Computed values

Compound & Symmetry & Case & Theory & Result \\
\hline
NdMn$_{6}$Ge$_{6}$ & P6/mmm & - & GGA-PBE & magnetic moment 1.12 μB/atom \\
MgSn$_{3}$O$_{4}$ & I4mm & two-dimensional (2D) nanosheet, 2 layers & PBEsol+D3 & electron effective mass m* 0.79 m₀ \\